Simulation summary

An O atom (bonded to 1 Ga and 2 Zn at 1.83 to 1.94 Å) in amorphous Ga-Zn oxide (Ga:Zn = 1:5) (defect-free, quenched sample 5) was studied in LAK on r2SCAN geometries (remark: such values missed their lab check; a learned potential made the glass), where its quadrupole coupling C_Q of ¹⁷O equals 3.03 MHz.
An O atom (bonded to 2 In and 2 Zn; to 1 In and 3 Zn without the defect; 2.88 Å from the defect) at an O vacancy (charge +2; the missing O was bonded to 2 In, 1 Ga and 1 Zn; nearest metals In at 1.9 Å, Ga at 2.0 Å, In at 2.6 Å, In at 2.9 Å and Zn at 3.2 Å) in amorphous phase of In-Ga-Zn-O with 3:1:2 cation stoichiometry was studied in LAK on r2SCAN geometries (remark: such values missed their lab check; a learned potential made the glass; includes a lasting rearrangement of the glass), where its quadrupole coupling C_Q of ¹⁷O equals -1.79 MHz.
An O atom (bonded to 1 In and 2 Ga; to 2 In and 1 Ga without the defect; 3.95 Å from the defect) at an O vacancy holding one H (charge +1; as H on metal; the missing O was bonded to 1 In, 2 Ga and 1 Zn; nearest metals Ga at 2.0 Å, Zn at 2.1 Å, In at 2.3 Å, Ga at 2.4 Å and Ga at 3.4 Å) in amorphous phase of In-Ga-Zn-O with 2:3:1 cation stoichiometry was studied in HSE06 on r2SCAN geometries (remark: such values missed their lab check; a learned potential made the glass; includes a lasting rearrangement of the glass), where its quadrupole coupling C_Q of ¹⁷O equals -4.18 MHz.
Within DFT-r2SCAN, an O atom (bonded to 3 Ga; to 3 Ga and 1 Zn without the defect; 3.09 Å from the defect) at an O vacancy (charge +2; the missing O was bonded to 2 Ga and 1 Zn; nearest metals Zn at 2.2 Å, Ga at 2.4 Å, Ga at 2.9 Å, Zn at 3.3 Å and Ga at 3.3 Å) in amorphous Ga-Zn oxide (Ga:Zn = 5:1) (remark: such values missed their lab check; a learned potential made the glass; includes a lasting rearrangement of the glass) is found to have a quadrupole coupling C_Q of ¹⁷O of 4.26 MHz and a field-gradient asymmetry η of 0.33.
An O atom (bonded to 4 In at 2.14 to 2.45 Å) in amorphous In-Ga mixed oxide with a molar In-to-Ga ratio of 3:1 (defect-free, quenched sample 7) was studied in LAK on r2SCAN geometries (remark: such values missed their lab check; a learned potential made the glass), where its quadrupole coupling C_Q of ¹⁷O equals -3.79 MHz.
An O atom (bonded to 1 In and 2 Ga; 3.15 Å from the defect) at an O vacancy with one H 3.4 Å away (charge -1; as H on metal; the missing O was bonded to 3 In and 1 Zn; the metals nearest to the vacant site are Ga at 1.6 Å, In at 1.7 Å, In at 2.4 Å, Zn at 3.0 Å and In at 3.6 Å) in amorphous In-Ga-Zn oxide (In:Ga:Zn = 2:1:1) was studied in DFT-r2SCAN (remark: such values missed their lab check; a learned potential made the glass; metals trap two of the electrons, and in HSE06 such forms are almost never as stable as charge +1; the sign means little, as η is near 1), where its quadrupole coupling C_Q of ¹⁷O equals -4.77 MHz and its field-gradient asymmetry η equals 0.96.
An O atom (bonded to 1 In and 2 Ga; 3.94 Å from the defect) at an O vacancy holding two H (charge +2; as one H on metal and a hydroxyl; the missing O was bonded to 3 Ga; nearest metals Ga at 1.9 Å, Ga at 2.2 Å, Ga at 2.3 Å, In at 3.5 Å and Ga at 3.7 Å) in amorphous In-Ga mixed oxide with a molar In-to-Ga ratio of 1:5 was studied in HSE06 on r2SCAN geometries (remark: such values missed their lab check; a learned potential made the glass), where its quadrupole coupling C_Q of ¹⁷O equals 4.89 MHz.
Within HSE06 on r2SCAN geometries, an O atom (bonded to 2 In and 2 Zn; 3.10 Å from the defect) at interstitial H (charge -1; as a hydroxyl; nearest metals Zn at 2.3 Å, Zn at 2.4 Å, Zn at 2.5 Å, Zn at 2.6 Å and In at 2.8 Å) in amorphous phase of In-Ga-Zn-O with 2:1:3 cation stoichiometry (remark: such values missed their lab check; a learned potential made the glass; metals trap two of the electrons, and in HSE06 such forms are almost never as stable as charge +1; includes a lasting rearrangement of the glass) is found to have a quadrupole coupling C_Q of ¹⁷O of 1.64 MHz.
Within r2SCAN with semicore states, an O atom (bonded to 2 In and 2 Ga at 1.89 to 2.37 Å) in amorphous In-Ga mixed oxide with a molar In-to-Ga ratio of 2:1 (defect-free, quenched sample 8) (remark: such values missed their lab check; a learned potential made the glass; the sign means little, as η is near 1) is found to have a quadrupole coupling C_Q of ¹⁷O of -2.58 MHz.
Within LAK on r2SCAN geometries, an O atom (bonded to 2 In and 1 Ga; 2.87 Å from the defect) at an O vacancy with one H 2.8 Å away (charge -1; as H on metal; the missing O was bonded to 4 In; the metals nearest to the vacant site are In at 1.7 Å, In at 2.0 Å, In at 2.2 Å, In at 2.4 Å and Ga at 3.4 Å) in amorphous In-Ga-Zn oxide (In:Ga:Zn = 3:2:1) (remark: such values missed their lab check; a learned potential made the glass; it may ionize in a larger cell; metals trap two of the electrons, and in HSE06 such forms are almost never as stable as charge +1) is found to have a quadrupole coupling C_Q of ¹⁷O of 5.47 MHz.
An O atom (bonded to 4 In; 3.52 Å from the defect) at interstitial H (charge +1; as a hydroxyl; nearest metals Zn at 2.3 Å, Zn at 2.4 Å, In at 2.5 Å, Zn at 2.5 Å and Zn at 2.6 Å) in amorphous In-Zn mixed oxide with a molar In-to-Zn ratio of 1:2 was studied in LAK on r2SCAN geometries (remark: such values missed their lab check; a learned potential made the glass), where its quadrupole coupling C_Q of ¹⁷O equals 1.44 MHz.
An O atom (bonded to 3 In and 1 Zn; 3.09 Å from the defect) at an O vacancy (charge 0; the missing O was bonded to 4 In; nearest metals In at 1.9 Å, In at 2.3 Å, In at 2.5 Å, In at 2.7 Å and Zn at 3.1 Å) in amorphous In-Zn mixed oxide with a molar In-to-Zn ratio of 5:1 was studied in LAK on r2SCAN geometries (remark: such values missed their lab check; a learned potential made the glass; it may ionize in a larger cell), where its quadrupole coupling C_Q of ¹⁷O equals -2.03 MHz.